Simulation summary

Formula, Space group, Functional, Result
hexagonal Ni5Co, #187, r²SCAN, unit-cell parameter a 2.452 Å; cell parameter along the c axis 12.16 Å; density ρ 9.244 g/cc; avg. NN distance rNN 2.452 Å
orthorhombic InRbBr3, #44, optB86b-vdW, effective mass of electrons 1.09 mₑ
trigonal Al2MoTi5C4, #156, GGA-PBEsol, C33 324.1 GPa; C44 141.4 GPa; ν_VRH 0.190; longitudinal wave velocity of the polycrystalline aggregate 8.627 km/s; isotropic aggregate VS 5.337 km/s; ΘD (elastic) 759.5 K
CaNiSi2, R3m, r²SCAN, cell volume per atom 17.8 Å^3/atom